First-principles data

When a nearest-neighbor Sn_Si–F_i pair in silicon is calculated with r2SCAN meta-GGA, the (-/+) charge transition level above the VBM is 0.45 eV.
We ran HSE06 hybrid DFT on Sr on Cs's site in CsMgH3 (R-3m) (site 6c at 0 0 0.21) (remark: further charges may be stable) and found that its (0/+) charge transition level above the VBM is 3.59 eV and its donor ionization energy (0/+) is 0.09 eV.
When Al on Sn's site in Cu2ZnSnSe4 (I-42m) is calculated with r2SCAN with HSE06 band edges, the acceptor ionization energy (-/0) is 0.05 eV and the (-/0) charge transition level below the CBM is 0.56 eV.
When Al_Zn in defect chalcopyrite zinc aluminum telluride is calculated with DD-RSH-CAM, the (-/+) charge transition level above the VBM is 2.28 eV and the (-/+) charge transition level below the CBM is 0.42 eV.
We ran HSE06 hybrid DFT on P on Si's site in Bi2SiO5 (Cmc21) and found that its (-/+) charge transition level above the VBM is 3.88 eV and its (-/+) charge transition level below the CBM is 0.14 eV.
We ran HSE06 hybrid DFT on Li on La's site in Li5La5Si4N12 (P-4b2) (site 2d at 0 0.5 0.5) and found that its (+/2+) charge transition level above the VBM is 0.50 eV, its (+/2+) charge transition level below the CBM is 3.04 eV, its (-/+) charge transition level above the VBM is 0.72 eV, its (-/+) charge transition level below the CBM is 2.82 eV, its (2-/-) charge transition level above the VBM is 0.89 eV and its (2-/-) charge transition level below the CBM is 2.65 eV.
When Va_Au in Au2Se4SnSr (I222) is calculated with DD-RSH-CAM, the acceptor ionization energy (-/0) is 0.04 eV and the (-/0) charge transition level below the CBM is 1.52 eV.
When interstitial Al in InAlP2 (I-42d) is calculated with r2SCAN with HSE06 band edges (remark: further charges may be stable), the (2+/3+) charge transition level above the VBM is 1.06 eV, the (2+/3+) charge transition level below the CBM is 1.30 eV, the (+/2+) charge transition level above the VBM is 1.50 eV, the (+/2+) charge transition level below the CBM is 0.85 eV, the (0/+) charge transition level above the VBM is 2.31 eV and the donor ionization energy (0/+) is 0.04 eV.
When Se on As's site in orthorhombic SiAs2 (Pbam) (site 4h at 0.05 0.89 0.5) is calculated with r2SCAN+rVV10 with HSE06 band edges (remark: further charges may be stable), the (-/+) charge transition level above the VBM is 1.43 eV and the (-/+) charge transition level below the CBM is 0.07 eV.
When I_O in laurionite-type barium hydroxide iodide is calculated with HSE06 hybrid DFT, the (-/+) charge transition level above the VBM is 2.73 eV and the (-/+) charge transition level below the CBM is 2.55 eV.
When Va_Ag in Ag2In2STe3 (C2) is calculated with HSE06 hybrid DFT, the acceptor ionization energy (-/0) is 0.04 eV and the (-/0) charge transition level below the CBM is 1.02 eV.
When Si_Ga in CuGaSTe (Cc) is calculated with r2SCAN with HSE06 band edges, the (0/+) charge transition level above the VBM is 1.44 eV, the donor ionization energy (0/+) is 0.19 eV, the acceptor ionization energy (-/0) is 1.45 eV and the (-/0) charge transition level below the CBM is 0.17 eV.
We ran HSE06 hybrid DFT on In_Ba in Ba2FInO3 (P4/nmm) (site 2c at 0.25 0.25 0.38) and found that its (-/+) charge transition level above the VBM is 2.24 eV and its (-/+) charge transition level below the CBM is 1.39 eV.
When Al_Hf in CuHf2LaN4 (Cmcm) is calculated with r2SCAN with HSE06 band edges, the acceptor ionization energy (-/0) is 0.00 eV and the (-/0) charge transition level below the CBM is 1.00 eV.
When Be_B in silver orthoborate (R-3c) is calculated with r2SCAN with HSE06 band edges (remark: further charges may be stable), the acceptor ionization energy (-/0) is 0.86 eV and the (-/0) charge transition level below the CBM is 1.35 eV.
We ran r2SCAN+rVV10 with HSE06 band edges on H_i in In2Se2Te (I4_1md) (remark: further charges may be stable) and found that its (-/+) charge transition level above the VBM is 1.53 eV and its (-/+) charge transition level below the CBM is 0.67 eV.
When Mg_Cu in copper(I) dicyanamide (Cmcm) is calculated with r2SCAN+rVV10 with HSE06 band edges, the (0/+) charge transition level above the VBM is 3.17 eV, the donor ionization energy (0/+) is 0.23 eV, the acceptor ionization energy (-/0) is 3.30 eV and the (-/0) charge transition level below the CBM is 0.10 eV.
When Va_Zn in Be3Se4Zn (P-43m) is calculated with HSE06 hybrid DFT, the acceptor ionization energy (-/0) is 0.69 eV, the (-/0) charge transition level below the CBM is 2.87 eV, the (2-/-) charge transition level above the VBM is 1.10 eV and the (2-/-) charge transition level below the CBM is 2.46 eV.
When Cl_O in BaNiO2 (Cmcm) is calculated with HSE06 hybrid DFT, the (0/+) charge transition level above the VBM is 1.24 eV, the donor ionization energy (0/+) is 1.44 eV, the acceptor ionization energy (-/0) is 2.41 eV and the (-/0) charge transition level below the CBM is 0.27 eV.
When Ge_Zr in HZO (Cmmm) is calculated with r2SCAN with HSE06 band edges, the (0/+) charge transition level above the VBM is 0.73 eV, the donor ionization energy (0/+) is 4.57 eV, the (2-/0) charge transition level above the VBM is 3.90 eV and the (2-/0) charge transition level below the CBM is 1.40 eV.
We ran r2SCAN with HSE06 band edges on Zn vacancy in 4H-ZnS (P63mc) (site 2b at 1/3 2/3 0.25) (remark: further charges may be stable) and found that its (2-/-) charge transition level above the VBM is 1.20 eV and its (2-/-) charge transition level below the CBM is 2.21 eV.
We ran r2SCAN+rVV10 with HSE06 band edges on C_O in Bi6O12W (R-3) (site 18f at 0.04 0.17 0.88) (remark: further charges may be stable) and found that its (3+/4+) charge transition level above the VBM is 1.11 eV, its (3+/4+) charge transition level below the CBM is 2.22 eV, its (2+/3+) charge transition level above the VBM is 1.25 eV, its (2+/3+) charge transition level below the CBM is 2.08 eV, its (2-/2+) charge transition level above the VBM is 1.80 eV and its (2-/2+) charge transition level below the CBM is 1.52 eV.
We ran r2SCAN+rVV10 with HSE06 band edges on Va_Te in Mg2SeTe (P3m1) (remark: further charges may be stable) and found that its (+/2+) charge transition level above the VBM is 1.22 eV, its (+/2+) charge transition level below the CBM is 1.45 eV, its (0/+) charge transition level above the VBM is 1.29 eV and its donor ionization energy (0/+) is 1.38 eV.
We ran r2SCAN with HSE06 band edges on Cr_La in La2O4Sr (Fd-3m) and found that its (2+/3+) charge transition level above the VBM is 0.89 eV, its (2+/3+) charge transition level below the CBM is 4.26 eV, its (+/2+) charge transition level above the VBM is 1.81 eV, its (+/2+) charge transition level below the CBM is 3.33 eV, its (0/+) charge transition level above the VBM is 2.22 eV and its donor ionization energy (0/+) is 2.92 eV.
We ran DD-RSH-CAM on Hf_Ga in gallium arsenide and found that its (0/+) charge transition level above the VBM is 1.37 eV and its donor ionization energy (0/+) is 0.16 eV.
When Va_Be in BeCdGe2P4 (I-4) is calculated with r2SCAN with HSE06 band edges (remark: further charges may be stable), the (0/+) charge transition level above the VBM is 0.17 eV, the donor ionization energy (0/+) is 1.54 eV, the (2-/0) charge transition level above the VBM is 0.71 eV and the (2-/0) charge transition level below the CBM is 1.01 eV.
When interstitial O in Li3NbO4 (P2/c) is calculated with r2SCAN with HSE06 band edges, the (3+/4+) charge transition level above the VBM is 0.15 eV, the (3+/4+) charge transition level below the CBM is 5.33 eV, the (2+/3+) charge transition level above the VBM is 0.55 eV, the (2+/3+) charge transition level below the CBM is 4.93 eV, the (+/2+) charge transition level above the VBM is 0.92 eV and the (+/2+) charge transition level below the CBM is 4.56 eV.
We ran r2SCAN with HSE06 band edges on Va_Si in As4Ga2SiZn (I-42m) and found that its (0/2+) charge transition level above the VBM is 0.36 eV, its (0/2+) charge transition level below the CBM is 1.31 eV, its (2-/0) charge transition level above the VBM is 1.03 eV, its (2-/0) charge transition level below the CBM is 0.65 eV, its (3-/2-) charge transition level above the VBM is 1.12 eV and its (3-/2-) charge transition level below the CBM is 0.56 eV.
When Na_i in BNa2O3Rb (Pmmn) is calculated with r2SCAN with HSE06 band edges, the (0/+) charge transition level above the VBM is 4.70 eV and the donor ionization energy (0/+) is 0.15 eV.
When O_As in As4BeSi2Zn (I-4) is calculated with HSE06 hybrid DFT, the (-/+) charge transition level above the VBM is 0.91 eV and the (-/+) charge transition level below the CBM is 0.85 eV.
When Mg_Al in Al2Ga3P3S3 (Pmm2) is calculated with r2SCAN with HSE06 band edges (remark: further charges may be stable), the acceptor ionization energy (-/0) is 0.90 eV and the (-/0) charge transition level below the CBM is 1.78 eV.
We ran r2SCAN with HSE06 band edges on Va_O in yttrium gallium garnet (Y3Ga5O12) (remark: further charges may be stable) and found that its (+/2+) charge transition level above the VBM is 2.80 eV, its (+/2+) charge transition level below the CBM is 2.55 eV, its (0/+) charge transition level above the VBM is 3.02 eV and its donor ionization energy (0/+) is 2.33 eV.